First-principles data

1. Cr on Te's site in free-standing monolayer 2H-MoTe2: r²SCAN+rVV10+SOC (remark: such values missed their lab check) transition level above valence band (+1/0) -0.08 eV, transition level below conduction band (+1/0) 1.12 eV, transition level relative to the vacuum level (+1/0) -5.02 eV, transition level above valence band (0/-1) 0.55 eV, transition level below conduction band (0/-1) 0.48 eV, transition level relative to the vacuum level (0/-1) -4.39 eV
2. 4H-carborundum, Nb substitutional on Si, on the 2a site with 4 C neighbours at a mean 1.88 Å: G0W0@r²SCAN + r²SCAN relaxation energies (remark: less sure for a partly filled d or f shell; the host's gap may be too narrow; not converged with the cell's size; not checked against measurements) transition level above valence band (+1/0) 2.29 eV
3. Cu_i in amorphous HfSiO$_4$, mean over cells' lowest sites: r²SCAN+rVV10 on r²SCAN geometries (remark: not checked against measurements; a learned potential made the glass; a charge between them is left out, as it didn't stay on the guest) transition level above valence band (+1/-1) 3.61 eV
4. Si (elemental silicon), Nb on a lattice site: HSE06 (remark: less sure for a partly filled d or f shell) transition level above valence band (+1/0) 0.34 eV, transition level below conduction band (+1/0) 0.81 eV, transition level above valence band (0/-1) 0.68 eV, transition level below conduction band (0/-1) 0.46 eV [measured: Si (Fd-3m): defect level below the conduction band = 0.62 eV (for Nb, donor, Nb implanted, junction space-charge techniques), defect level below the conduction band = 0.28 eV (for Nb, acceptor, Nb implanted, junction space-charge techniques)]
5. AlN (aluminium nitride), As substitutional on Al: r²SCAN with HSE06 band edges (remark: a charge may not be stable; the host's gap may be too narrow) transition level above valence band (0/-1) 4.62 eV, transition level below conduction band (0/-1) 0.98 eV, transition level above valence band (-1/-2) 4.64 eV, transition level below conduction band (-1/-2) 0.96 eV
6. AlSb (aluminium antimonide), Mg substitutional on Al: HSE06 (remark: spin-orbit coupling matters here, and is left out; may be too deep; not checked against measurements) transition level above valence band (0/-1) 0.19 eV, transition level below conduction band (0/-1) 1.57 eV
7. tungstenite (tungsten(IV) sulfide) [P6$_3$/mmc, no. 194], Sb substitutional on W: r²SCAN+rVV10 with HSE06 band edges (remark: a charge may not be stable; this method missed its lab check) transition level above valence band (-1/-2) 1.48 eV, transition level below conduction band (-1/-2) 0.10 eV
8. zincblende cadmium monosulfide, interstitial Si: HSE06 (remark: a lower state may be missing; the guest may have taken a host atom's site; this method missed its lab check) transition level above valence band (+4/+2) 1.07 eV, transition level below conduction band (+4/+2) 1.04 eV, transition level above valence band (+2/0) 1.86 eV, transition level below conduction band (+2/0) 0.24 eV
9. monoclinic hafnium(IV) oxide, Re substitutional on Hf, net spin 0 μB at charge +3 and 1 μB at charge +2: r2SCAN (remark: this method missed its lab check) transition level above valence band (+3/+2) 0.72 eV, transition level below conduction band (+3/+2) 3.87 eV
10. ordered Ge$_{0.25}$Si$_{0.75}$ [P$\bar{4}$m2, no. 115], interstitial Zn, an ordered alloy: G0W0@r²SCAN + r²SCAN relaxation energies (remark: a charge may not be stable; a lower state may be missing; not converged with the cell's size; not checked against measurements) transition level above valence band (+2/+1) 0.19 eV
11. h-BN [P63/mmc], Ir on B's site: r²SCAN+rVV10 with HSE06 band edges (remark: spin-orbit coupling matters here, and is left out; a lower state may be missing; less sure for a partly filled d or f shell; an unsure finite-size correction; the host's gap may be too narrow) transition level above valence band (-2/-3) 5.21 eV, transition level below conduction band (-2/-3) 0.30 eV
12. In3AlAs4 [P-43m], Sb on In's site, an ordered alloy: HSE06 (remark: spin-orbit coupling matters here, and is left out) transition level above valence band (+2/+1) 0.73 eV, transition level below conduction band (+2/+1) 0.31 eV
13. C [Fd-3m], interstitial F: DD-RSH-CAM (remark: a lower state may be missing; this method missed its lab check) transition level above valence band (+1/0) 3.65 eV, transition level below conduction band (+1/0) 1.91 eV
14. sinoite (disilicon dinitride oxide), F substitutional on O next to an O-on-N antisite, in its lowest form at each charge: HSE06 (remark: the pair may not be bound; its two charges lie on unlike sites or axes; not checked against measurements) transition level above valence band (+2/0) 2.58 eV, pressure coefficient of the transition level's height above the valence band (+2/0) 6 meV/GPa, pressure coefficient of the transition level's depth below the conduction band (+2/0) 52 meV/GPa
15. Mo on Se's site beside a vacancy of Se in the same plane in free-standing monolayer 2H-MoSe2: dielectric-dependent range-separated hybrid r²SCAN (remark: such values missed their lab check) transition level above valence band (+1/0) 0.67 eV, transition level below conduction band (+1/0) 1.77 eV, transition level relative to the vacuum level (+1/0) -5.32 eV, transition level above valence band (0/-1) 1.67 eV, transition level below conduction band (0/-1) 0.77 eV, transition level relative to the vacuum level (0/-1) -4.32 eV
16. InGaZnO$_4$ (indium gallium zinc oxide) [P2/m, no. 10], Zn monovacancy next to interstitial H, with its cations ordered, net spin 1 μB at charge +2 and 0 μB at charge +1: HISS (remark: this method missed its lab check) transition level above valence band (+2/+1) 0.83 eV, transition level below conduction band (+2/+1) 3.21 eV